First-principles data

| Compound | Symmetry | Method | Remark | Result |
|---|---|---|---|---|
| ZrVO4 | P2/c, No. 13 | r²SCAN+U shifted to the HSE06 gap | - | RI (long-wavelength limit) 2.29; ε_inf 5.23; real part of the complex refractive index at 589 nm 2.36; optical anisotropy Δn in the long-wavelength limit 0.133; Δn at 589 nm 0.146; Abbe value 23 |
| LiEuLuSe3 | C2/m | r2SCAN | - | net magnetic moment μ 0.00 Bohr magnetons per atom |
| EuAu3 | Cmcm | r2SCAN | - | ⟨V_Bader⟩(Eu) 19.0 Å^3; ⟨V_Bader⟩(Au) 23.0 Å^3 |
| Pd4CuAu3 | I4/mmm | r2SCAN | - | reflectance (λ = 450 nm) 52 %; reflectance (λ = 550 nm) 58 %; reflectance (λ = 633 nm) 63 %; reflectance (λ = 650 nm) 63 % |
| LaYBiO2 | I4mm, No. 107 | r2SCAN | - | abs. cross section per particle volume (small sphere in water, 400–700 nm) 17 μm²/μm³; abs. cross section per particle volume (small sphere in water, 700–1350 nm) 16 μm²/μm³ |
| Mg5Ga4Al4 | I4/m, No. 87 | r2SCAN | - | formation energy from the elements -0.09 eV atom⁻¹ |
| Rb4Na2BiP | P-6m2 | HSE06 | - | computed band gap 0.44 eV |
| Ir2TiIn | P4/mmm | r2SCAN | - | mean atomic volume 15.9 Å³ per atom |
| LaFeCoP2 | I-4m2 | r2SCAN | - | avg. Im ε_inter for λ from 800 to 2500 nm 27 |
| Dy6CoTe2 | P-62m, No. 189 | r²SCAN+rVV10 | 4f levels left out | density of states at the Fermi level with spin-orbit coupling 0.75 per eV per atom |
| SrTiIrO6 | P312, No. 149 | r2SCAN | - | rate of change of the band gap with pressure -1.0 meV/GPa; computed band-gap deformation potential dE_g/d ln V 0.10 eV; computed volume deformation potential of the minimum direct band gap 0.06 eV; volume dependence of the magnetic moment, ∂ln m/∂ln V 0.06; hydrostatic bulk modulus 96.2 GPa |
| La2Ag3Au2 | C2/m, No. 12 | r2SCAN | - | ε′(633 nm) -4.5; imaginary part of the dielectric function at 633 nm 14 |
| KCeCu2P2 | P-3m1, No. 164 | r2SCAN | - | total solar absorptance of an opaque surface 64 %; visible light transmittance of a 10 nm film 39 %; width of the energy range where the principal components of Re ε differ in sign 0.00 eV; avg. Im ε_inter for λ from 800 to 2500 nm 2.8 |
| LaNiCuGa | R3m, No. 160 | r2SCAN | - | reflectance (λ = 450 nm) 49 %; reflectance (λ = 550 nm) 52 %; reflectance (λ = 633 nm) 59 %; reflectance (λ = 650 nm) 58 % |
| Ag3InCl6 | P21/c | r2SCAN | - | energy above the convex hull 12 meV/atom; cohesive energy per atom 2.81 eV atom⁻¹; density 4.68 g cm⁻³ |
| CaRuIrGa2 | P4/nmm, No. 129 | r2SCAN | - | mean net atomic charge of Ca from Bader analysis 1.43 e; mean net atomic charge of Ru from Bader analysis -0.54 e; mean net atomic charge of Ir from Bader analysis -1.50 e; mean net atomic charge of Ga from Bader analysis 0.31 e |